First-principles data

Formula  Case  Functional  Remark  Molar fraction at a saturation vapour pressure of 1 Torr
gaseous Hg2I4 in the saturated vapor over solid HgI2  layered crystal, P42/nmc, 8 formula units in the primitive cell  r²SCAN-D4//rev-vdW-DF2  the same calculation in rev-vdW-DF2 missed its lab check on differences between like compounds; melting and decomposition are ignored  9.3e-05
gaseous In2(dmae)2(Me)4 in the saturated vapor over solid In2(dmae)2(Me)4  molecular crystal, space group Pna21  PBE0-D4//rev-vdW-DF2  the same calculation in rev-vdW-DF2 missed its lab check on differences between like compounds; melting and decomposition are ignored; this method overstates metal-organics' vapor pressures, on average over tenfold  1
gaseous InC4H12Sb in the saturated vapor over solid In3(C2H6Sb)3(Me)6 (C2H6Sb has SMILES [CH3][Sb-][CH3])  molecular crystal in the P21/c structure, primitive cell of 4 formula units  r²SCAN-D4//rev-vdW-DF2  the same calculation in rev-vdW-DF2 missed its lab check on differences between like compounds; melting and decomposition are ignored; this method overstates metal-organics' vapor pressures, on average over tenfold; a very soft mode may overstate the entropy and pressure  0.00012
gaseous AlC5H15N2 in the saturated vapor over solid Al2(NMe2)4(Me)2  molecular crystal, SG P21/c, 4 f.u./primitive cell, hypothetical packing from the Ga analog, disordered structure modeled as ordered  PBE0-D4//rev-vdW-DF2  the same calculation in rev-vdW-DF2 missed its lab check on differences between like compounds; melting and decomposition are ignored; this method overstates metal-organics' vapor pressures, on average over tenfold  6.7e-11